DFT results

We ran PBEsol ΔSCF on r2SCAN+rVV10 geometries on a C atom (in C2H5; bonded to 2 H and C, and to Si of the surface) of reacted ZnEt2 (split into C2H5Zn (on N) and C2H5 (on Si)) on bare β-Si3N4(10-10) (coverage 0.76 per nm²) (remark: its lab check passed, but had no case like this; other products may be lower) and found that its binding energy E$_{b}$ of the carbon 1s level with respect to the vacuum level of the surface without adsorbates (calibrated to one measured line) is 289.97 eV.